tetragonal ScTaO4 (scandium tantalate) [P-4m2] (lattice fixed to that of AlTaO4) was studied in LDA, where its mean bond length between the Sc site and its 4 nearest neighbours equals 2.015 Å.
monoclinic In3ScAl2N6 [Cm] was studied in PBE, where its mean bond length between the Sc site and its 4 nearest neighbours equals 2.091 Å.
monoclinic GaSc5N6 [Cm] was studied in PBE, where its mean bond length between the Sc site and its 4 nearest neighbours equals 2.156 Å.
Within PBEsol, monoclinic ScGa2Al3N6 [Cm] is found to have a mean bond length between the Sc site and its 4 nearest neighbours of 2.090 Å.